First-principles data

With r2SCAN+rVV10, we obtain for the band of the Si-H stretch of SiH bonded to two Si (one mode per cell) at the reacting site after the step Cl* + H* → HCl(g) (with both atoms from the first of two neighbouring top atoms that aren't dimerised (SiH-Cl and SiH-H); each site atom also has an outer H) on otherwise H-covered Si(001)-2×1 (2.4 nm² cell) (remark: not checked against measurements; this method's intensities are noisy on Si and Ge, and weak ones by twofold or more; the product may have lower forms) an I$_{IR}$ per cell (E ⊥ surface) of 14 km/mol.